Relaxed structures from a DFT study of atomic Ir adsorbed on Si-terminated IrSi(011) (axes b < a < c) precovered with 5.1 F per nm²

They can include metastable forms and reference structures, such as a clean host or a free molecule. Learned potentials proposed many of the starting structures, and made any amorphous part.

A slab (F8Ir49Si48), relaxed in rev-vdW-DF2 with the first 48 atoms held:
105
Lattice="13.176 0 0 -5.5698 11.9409 0 0 0 22.5" pbc="T T F"
Si 6.923 2.416 6
Si -0.296 2.818 6
Si 2.237 5.401 6
Si 8.194 5.803 6
Si -2.449 8.386 6
Si 3.507 8.788 6
Si 6.04 11.371 6
Si -1.179 11.774 6
Ir 0.398 0.6 6.788
Ir 4.62 2.107 6.788
Ir 8.888 3.585 6.788
Ir -0.066 5.092 6.788
Ir 4.201 6.571 6.788
Ir 8.423 8.078 6.788
Ir -0.485 9.556 6.788
Ir 3.737 11.063 6.788
Ir 6.696 0.194 7.05
Ir 10.963 1.672 7.05
Ir 2.009 3.179 7.05
Ir 6.277 4.657 7.05
Ir -2.677 6.164 7.05
Ir 1.59 7.643 7.05
Ir 5.812 9.15 7.05
Ir -3.096 10.628 7.05
Si 2.703 0.961 7.837
Si 8.66 1.364 7.837
Si 11.193 3.947 7.837
Si 3.973 4.349 7.837
Si 6.506 6.932 7.837
Si -0.713 7.334 7.837
Si 1.82 9.917 7.837
Si 7.777 10.319 7.837
Si 12.434 0.724 8.916
Si 5.215 1.126 8.916
Si 7.747 3.709 8.916
Si 0.528 4.111 8.916
Si 3.061 6.694 8.916
Si 9.018 7.096 8.916
Si -1.625 9.68 8.916
Si 4.331 10.082 8.916
Ir 10.131 0.415 9.704
Ir 1.222 1.894 9.704
Ir 5.444 3.401 9.704
Ir 9.712 4.879 9.704
Ir 0.758 6.386 9.704
Ir 5.025 7.864 9.704
Ir -3.929 9.371 9.704
Ir 0.339 10.849 9.704
Ir 7.505 1.488 9.9
Ir -1.366 2.967 9.889
Ir 2.828 4.481 9.894
Ir 7.119 5.945 9.878
Ir -1.839 7.493 9.909
Ir 2.436 8.957 9.906
Ir 6.627 10.457 9.881
Ir -2.275 11.911 9.881
Si 3.523 2.247 10.732
Si 9.506 2.646 10.715
Si -1.187 5.258 10.72
Si 4.823 5.628 10.708
Si 7.311 8.233 10.7
Si 0.141 8.629 10.737
Si -4.562 11.599 10.716
Si 2.567 11.263 10.765
Si -0.814 11.119 11.718
Si 0.148 2.085 11.931
Si 6.109 2.49 11.929
Si 8.636 5.072 11.942
Si 1.415 5.461 11.922
Si 3.919 8.061 11.916
Si -3.298 8.464 11.892
Si 5.236 11.469 11.916
Ir 10.98 1.851 12.494
Ir 2.204 3.222 12.496
Ir 6.284 4.834 12.486
Ir -2.518 6.238 12.517
Ir 1.546 7.814 12.5
Ir 5.968 9.223 12.472
Ir -3.084 10.8 12.557
Ir 6.857 0.348 12.705
Ir 8.378 2.836 12.737
Ir -0.502 4.288 12.718
Ir 3.674 5.822 12.721
Ir 7.977 7.289 12.718
Ir 3.305 10.281 12.715
Ir 7.493 11.784 12.737
Ir -1.107 8.765 12.755
Ir 4.199 1.343 12.857
Si 9.11 0.632 13.605
Si 4.404 3.65 13.615
Si 10.359 4.004 13.586
Si -0.314 6.571 13.596
Si 5.666 6.985 13.577
Si 8.159 9.559 13.614
Si 1.838 1.016 13.652
Ir -0.513 10.887 13.979
Si 1.42 9.628 14.087
F 9.293 0.603 15.202
F 1.689 1.162 15.246
F 4.542 3.634 15.216
F 10.273 4.126 15.186
F -0.212 6.575 15.2
F 5.578 7.12 15.175
F 8.282 9.523 15.216
F 1.962 9.316 15.57

A slab (F8Ir48Si48), relaxed in rev-vdW-DF2 with the first 48 atoms held:
104
Lattice="13.176 0 0 -5.5698 11.9409 0 0 0 22.5" pbc="T T F"
Si 6.923 2.416 6
Si -0.296 2.818 6
Si 2.237 5.401 6
Si 8.194 5.803 6
Si -2.449 8.386 6
Si 3.507 8.788 6
Si 6.04 11.371 6
Si -1.179 11.774 6
Ir 0.398 0.6 6.788
Ir 4.62 2.107 6.788
Ir 8.888 3.585 6.788
Ir -0.066 5.092 6.788
Ir 4.201 6.571 6.788
Ir 8.423 8.078 6.788
Ir -0.485 9.556 6.788
Ir 3.737 11.063 6.788
Ir 6.696 0.194 7.05
Ir 10.963 1.672 7.05
Ir 2.009 3.179 7.05
Ir 6.277 4.657 7.05
Ir -2.677 6.164 7.05
Ir 1.59 7.643 7.05
Ir 5.812 9.15 7.05
Ir -3.096 10.628 7.05
Si 2.703 0.961 7.837
Si 8.66 1.364 7.837
Si 11.193 3.947 7.837
Si 3.973 4.349 7.837
Si 6.506 6.932 7.837
Si -0.713 7.334 7.837
Si 1.82 9.917 7.837
Si 7.777 10.319 7.837
Si 12.434 0.724 8.916
Si 5.215 1.126 8.916
Si 7.747 3.709 8.916
Si 0.528 4.111 8.916
Si 3.061 6.694 8.916
Si 9.018 7.096 8.916
Si -1.625 9.68 8.916
Si 4.331 10.082 8.916
Ir 10.131 0.415 9.704
Ir 1.222 1.894 9.704
Ir 5.444 3.401 9.704
Ir 9.712 4.879 9.704
Ir 0.758 6.386 9.704
Ir 5.025 7.864 9.704
Ir -3.929 9.371 9.704
Ir 0.339 10.849 9.704
Ir 7.506 1.5 9.88
Ir -1.372 2.959 9.879
Ir 2.82 4.485 9.88
Ir 7.118 5.944 9.879
Ir -1.867 7.47 9.879
Ir 2.432 8.93 9.879
Ir 6.623 10.456 9.88
Ir -2.255 11.915 9.879
Si 3.506 2.267 10.703
Si 9.505 2.642 10.702
Si -1.181 5.252 10.703
Si 4.818 5.628 10.701
Si 7.308 8.237 10.703
Si 0.131 8.613 10.702
Si 2.622 11.222 10.704
Si -4.555 11.598 10.702
Si 0.129 2.089 11.931
Si 6.085 2.491 11.931
Si 8.618 5.074 11.931
Si 1.399 5.476 11.931
Si 3.932 8.059 11.93
Si -3.288 8.462 11.93
Si -0.754 11.045 11.93
Si 5.202 11.447 11.93
Ir 6.852 0.261 12.486
Ir 10.959 1.841 12.483
Ir 2.166 3.246 12.484
Ir 6.273 4.826 12.482
Ir -2.521 6.232 12.485
Ir 1.586 7.811 12.482
Ir 5.968 9.217 12.485
Ir -3.1 10.797 12.483
Ir 4.162 1.308 12.715
Ir 8.36 2.831 12.714
Ir -0.524 4.294 12.715
Ir 3.673 5.816 12.713
Ir 7.965 7.279 12.715
Ir -1.013 8.802 12.714
Ir 3.279 10.264 12.715
Ir 7.476 11.787 12.714
Si 9.053 0.615 13.587
Si 1.86 0.999 13.587
Si 4.366 3.6 13.587
Si 10.35 3.985 13.587
Si -0.32 6.586 13.587
Si 5.663 6.969 13.587
Si 8.169 9.571 13.587
Si 0.978 9.954 13.587
F 9.217 0.589 15.184
F 1.768 1.136 15.184
F 4.53 3.575 15.183
F 10.257 4.122 15.184
F -0.156 6.559 15.184
F 5.571 7.106 15.184
F 8.333 9.545 15.183
F 0.889 10.088 15.185
